First-principles data

At the PBEsol level, triclinic barium tin phosphide (BaSn7P10) (P1, No. 1) (remark: doubtful) shows an electron effective mass of 0.35 mₑ. According to HSE03, L21 SnCuNi2 has a density of states within about 0.2 eV of the Fermi energy of 0.392 states/eV per atom and a Fermi velocity averaged over the Fermi surface of 8.577 10⁵ m/s.